Experiment gives CaSnO3 (orthorhombic perovskite, Pnma) a band gap of 4.4 eV. With TASK, we obtain for CaSnO3 (I4/mcm) a calculated band gap of 3.92 eV.

Calculations on beta-gallium oxyhydroxide with strained cells' stresses (r2SCAN) yield an input longitudinal modulus for the AMSET calculation of 288 GPa.

Calculations on the (102) face of tetragonal PTO with GGA-PBEsol yield a surface energy per unit area of 0.82 J m⁻².

Calculations on chalcopyrite BeSnP2 with HSE06 with spin-orbit coupling yield a conduction-band density of states mass m_d* on the n-type side of 0.82 m_e and a calculated excess of the smallest direct bandgap over the fundamental bandgap of 0.11 eV.

Calculations on monoclinic NaMgBO3 (C2/c, No. 15) with r2SCAN+rVV10 yield a formation enthalpy of -2.66 eV per atom.

With r²SCAN, we obtain for ScAlSi (P-62m) a formation enthalpy of -0.57 eV per atom.

With HSE06+D3, we obtain for ScGaS3 (Cmc21) a calculated band gap of 1.83 eV.

Calculations on rhombohedral Sc3VO6 (R-3, No. 148) (temperature: 300) with Boltzmann equation in PET-OMat, on a structure that the potential relaxed and DFT didn't yield an average phonon linewidth-to-frequency ratio at room temperature from the Boltzmann transport equation with a machine-learned interatomic potential of 1.80 %, a relative weight of the Wigner coherence term in κ_lat at room temperature (BTE with an ML interatomic potential) of 8.48 %, a MLIP-BTE ratio of four-phonon to total scattering for heat-conducting modes at room temperature of 3.0 % and a MFP below which phonons contribute 50% of κ_lat at room temperature (ML potential, BTE) of 37.3 nm.

Calculations on orthorhombic RbY(TeO3)2 (Pnma, No. 62) with Boltzmann equation in r2SCAN yield a Wigner coherence term as a fraction of the total lattice thermal conductivity at room temperature (r2SCAN, Boltzmann transport) of 29.23 %, a max-to-min anisotropy ratio of the phonon thermal conductivity at room temperature from r²SCAN BTE calculations of 2.51, a κ_lat along the lowest-conductivity axis (T = 300 K, r²SCAN) of 0.75 W m⁻¹ K⁻¹, a r2SCAN Boltzmann-equation mean phonon linewidth relative to frequency at room temperature of 4.31 % and a direction-averaged lattice contribution to the thermal conductivity at room temperature from Boltzmann transport theory at the r2SCAN level of 1.17 W m⁻¹ K⁻¹.

Calculations on monoclinic Ag2HgSnSe3S (Cm, No. 8) with r2SCAN+rVV10 yield a bulk modulus K of 41 GPa.

Calculations on cubic ordered Ga0.75Al0.25Sb (P-43m, No. 215) with DD-RSH-CAM with spin-orbit coupling yield a calculated band gap of 0.87 eV.

With r2SCAN, for the best-conducting or the mean polarisation, we obtain for cubic Ta3In (Pm-3n, No. 223) (remark: above a zero of ε1 at 1.25 eV that is too damped to count) a lowest plasmon resonance energy (max-conductivity or avg. polarization) of 18.96 eV.